Relaxed structures from a DFT study of Ga on Zn's site in MgZnSe2 (P-4m2)

They can include metastable forms and reference structures, such as a clean host or a free molecule. Learned potentials proposed many of the starting structures, and made any amorphous part.

A periodic cell (GaMg12Se24Zn11, charge -1), relaxed in DD-RSH-CAM:
48
Lattice="-4.0806 -8.1612 -5.8158 4.0806 -8.1612 5.8158 -8.1612 4.0806 5.8158" pbc="T T T"
Zn -6.22 -6.189 -2.879
Zn -2.01 -10.103 -2.802
Se -2.025 -8.015 -1.61
Se -2.016 -12.224 -1.503
Se -6.117 -8.209 -1.453
Se -6.146 -4.113 -1.52
Se -2.043 -3.961 -1.402
Mg -3.968 -8.19 -0.071
Mg -0.082 -8.19 -0.074
Mg -8.153 -8.195 0.039
Mg -8.156 -4.112 0.024
Mg -4.12 -4.098 0.005
Mg -0.04 -0.032 0.031
Se -0.189 -14.349 1.505
Se -4.093 -10.222 1.483
Se -0.037 -10.188 1.51
Se -8.164 -6.15 1.515
Se -4.063 -6.155 1.475
Se 0.007 -6.16 1.488
Se -7.973 -2.118 1.514
Se -4.015 -2.058 1.523
Se 0.061 -2.068 1.532
Zn -6.126 -10.234 2.887
Zn -2.07 -10.214 2.908
Zn 1.993 -10.115 2.944
Zn -6.102 -6.136 2.869
Zn -2.03 -6.145 2.889
Zn 2.028 -6.085 2.91
Zn -1.974 -2.054 2.914
Zn -6.02 -2.092 2.958
Se -6.126 -8.186 4.237
Se -2.07 -8.17 4.316
Se 2.005 -8.101 4.33
Se -6.096 -4.142 4.347
Se -2.014 -4.112 4.31
Se -6.103 -0.024 4.338
Se -6.141 -12.238 4.358
Mg -8.127 -8.199 5.838
Mg -4.128 -8.222 5.835
Mg -0.037 -8.181 5.836
Mg -4.05 -4.144 5.828
Mg 0.032 -4.113 5.818
Mg -8.14 -0.017 5.842
Se -0.084 -6.139 7.342
Se -4.094 -2.095 7.319
Se -4.092 -6.156 7.361
Ga -6.123 -8.934 7.819
Zn -2.083 -6.122 8.777

A periodic cell (GaMg12Se24Zn11, net moment 1 μB), relaxed in DD-RSH-CAM:
48
Lattice="-4.0806 -8.1612 -5.8158 4.0806 -8.1612 5.8158 -8.1612 4.0806 5.8158" pbc="T T T"
Zn -6.153 -6.118 -2.931
Ga -2.036 -6.101 -2.885
Se -2.049 -12.252 -1.524
Se -2.039 -8.248 -1.461
Se -6.115 -8.143 -1.513
Se -6.11 -4.084 -1.532
Se -2.046 -3.96 -1.453
Mg -8.159 -8.152 -0.014
Mg -4.093 -8.172 0.014
Mg -8.146 -4.083 -0.031
Mg -4.102 -4.042 0.015
Mg 0.007 -4.041 0.015
Se -8.086 -2.029 1.447
Se -0.061 -14.275 1.452
Se -4.094 -10.208 1.513
Se 0.006 -10.212 1.5
Se -8.153 -6.11 1.492
Se -4.077 -6.107 1.484
Se 0.003 -6.108 1.47
Se -4.063 -2.008 1.516
Se 0.02 -2.005 1.511
Zn -6.132 -10.199 2.907
Zn -2.04 -10.196 2.894
Zn -10.187 -6.149 2.897
Zn -6.112 -6.111 2.894
Zn -2.029 -6.102 2.879
Zn -6.093 -2.019 2.912
Zn -2.02 -2.023 2.903
Se -6.126 -12.237 4.31
Se -6.12 -8.15 4.299
Se -2.029 -8.142 4.275
Se 2.028 -8.128 4.29
Se -6.122 -4.069 4.297
Se -2.037 -4.07 4.292
Se -6.131 0.016 4.311
Mg -8.171 -8.146 5.785
Mg -4.062 -8.138 5.782
Mg -0.004 -8.148 5.802
Mg -8.145 -4.091 5.823
Mg -4.077 -4.071 5.798
Mg -0.001 -4.072 5.805
Se -4.092 -6.111 7.304
Se -0.034 -6.111 7.31
Se -4.08 -2.032 7.304
Zn -6.125 -6.068 8.709
Zn -2.062 -6.111 8.715
Zn -6.123 -2.028 8.701
Mg -4.098 -4.08 11.603
